(100)-oriented AlKSe2 surface (I4/mcm) by r²SCAN → surface energy γ 0.2 J/m^2
(111)-oriented Ga31YO48 surface (P1) by r²SCAN → surface energy γ 1.4 J/m^2
(110)-oriented MoMgBa2O6 surface (Fm-3m) by r²SCAN → surface energy γ 1.1 J/m^2
half-Heusler ZrIrAs (F-43m), (110) surface by r²SCAN → surface energy γ 1.8 J/m^2
(103)-oriented Cr5B3 surface (I4/mcm), non-spin-polarized by r²SCAN → surface energy γ 3.8 J/m^2
(010)-oriented NbSi15B8P8 surface (C2) by r²SCAN → surface energy γ 1.6 J/m^2
(111)-oriented sodium strontium orthoborate surface (P21/c) by r²SCAN → surface energy γ 0.8 J/m^2
(001)-oriented N6SO2 surface (C2/c) by r²SCAN+rVV10 → surface energy γ 0.1 J/m^2
(0001)-oriented YNaSe2 surface (R-3m) by r²SCAN+rVV10 → surface energy γ 0.6 J/m^2
Na2GeSe3 (P21/c), (100) surface by r²SCAN+rVV10 → surface energy γ 0.2 J/m^2
(110)-oriented Sr3SiO surface (Pnma) by r²SCAN+rVV10 → surface energy γ 0.9 J/m^2
(103)-oriented IrCaSi3 surface (I4mm) by r²SCAN → surface energy γ 1.3 J/m^2
L12 Cu3Ag (Pm-3m), (111) surface by r²SCAN → surface energy γ 1.3 J/m^2
Ni2SiO4 (Fd-3m), (100) surface by r²SCAN (remark: may be polar) → surface energy γ 2.2 J/m^2
(10-12)-oriented AuErGe surface (P63mc) by r²SCAN → surface energy γ 1.2 J/m^2
(110)-oriented InBe2CuS4 surface (I-42m) by r²SCAN → surface energy γ 0.6 J/m^2